Computed values

According to LAK on r2SCAN geometries, a Ga atom (neighbours O at 1.87, 1.90 and 1.90 Å; H at 1.72 Å; nearest metal Ga at 2.89 Å; 1.57 Å from the defect) at an O vacancy holding one H (charge 0; as H on metal; the missing O was bonded to 3 Ga; nearest metals Ga at 1.6 Å, Ga at 2.0 Å, Ga at 2.1 Å, Ga at 3.3 Å and Ga at 3.4 Å) in amorphous Ga2O3 (a-Ga2O3) (remark: a learned potential made the glass; this form is never the stable one in HSE06) has a net s spin on the atom (in its PAW sphere) of 0.028 electrons, a net p spin on the atom (in its PAW sphere) of 0.029 electrons and a net d spin on the atom (in its PAW sphere) of 0.015 electrons. According to TASK, a terminal O with a dangling bond, attached to one Ge, near the interface of GeO2 on Ge(001) in model 2 (at a depth of 4.3 Å in amorphous GeO2 from interface 2) (remark: one site in one model; shallow levels aren't counted) has a stable charge across the gap of Ge of -1 e. According to optB88-vdW//rev-vdW-DF2, the reaction step from MoCl4* and AlH3* to AlH3Cl* and MoCl3* on the Mo(110) facet (remark: this method puts whole depositions too far uphill; a bond is so stretched that an adsorbate may be little more than its pieces) has a reaction energy (each species adsorbed separately) of 0.74 eV. According to r2SCAN+rVV10 on rescaled rev-vdW-DF2 geometries, one C atom in Pd(100) (substitutional site, top surface layer) (C moves off-site on relaxation) (remark: the same calculation in rev-vdW-DF2 missed its lab check on pure metals) has a substitution energy (C taken from gaseous CH4 minus 2 H2, Pd returned to solid Pd) of 1.85 eV and a segregation energy (from the like site 3.9 Å deep, negative if this site is favored) of -0.68 eV.